Simulation summary

aqueous conversion of [V(C6H4O2)(H2O)4]⁺ (octahedral, triplet, ligand bound by 2 phenolic O) to [V(C6H5O2)(OH)(H2O)4]⁺ (octahedral, triplet, ligand bound by 1 phenolic O, protonated at phenolic O), balanced by liquid water; ligand, in any protonation state: catecholate
functional: ωB97M-V/SMD//B3LYP-D4 with no outer waters
remark: not checked against measurements
standard Gibbs energy difference (products − reactants) at 25 °C: 20.6 kJ mol⁻¹

amorphous Si3N4 with 4.3 × 10¹⁴ F/cm² and 4.3 × 10¹⁴ NH/cm², etch step (*N)SiF3 + HF(g) + HF(g) → *NH + HF(g) + SiF4(g) (HF breaking the last Si-N back bond, with a second HF as the proton's relay; once the site has reacted with 2 HF), initial d(Si-F) = 1.57, 1.57, 1.58 Å and d(Si-N) = 1.68 Å at the reacting Si, 1.68 Å bond broken, cell area 1.16 nm²
functional: rev-vdW-DF2//r²SCAN+rVV10
remark: not checked against measurements; a proton is already shared or passed in the adsorbed state; one patch of a glass that a learned potential made; one site of one small amorphous model; the reference surface relaxed to a lower form; the surface is metastable, as it has a lower form
E(slab with both reactants co-adsorbed) − E(slab) − ΣE(isolated molecules): -1.40 eV

Si0.5Ge0.5(100)-(2×1), with one Cl on each dimer atom, etch step (*Ge)SiCl3 + *Ge-Cl → *Ge + *Ge + SiCl4(g) (SiCl4 leaving, with a neighbour's Cl; once the site has reacted with 2 Cl2), at the Si that starts bonded to Cl at 2.07, Cl at 2.07, Cl at 2.08, Cl at 2.68 and Ge at 2.55 Å, whose 2.55 Å bond breaks, 1.22 nm² cell
functional: r²SCAN+rVV10
remark: this method missed its lab check on barriers; includes the strain of a crowded layer; may include the relief of strain in an etched pit; one random arrangement of the alloy
ΔE‡_rev (adsorbed products → TS): 2.16 eV

decomposition of surface-bound HCOOH to surface-bound CHOH and O on Mo(321) with 2.7 coadsorbed CH2CHCH2 per nm², slab cell with a surface area of 1.11 nm²
functional: harmonic transition-state theory on optB88-vdW//rev-vdW-DF2
remark: the same calculation in rev-vdW-DF2 missed its lab check on clean surfaces' barriers; any barrier to entering the layer is left out
log10 of the reactive sticking probability at 300 °C, assuming no blocking by the layer: 0.0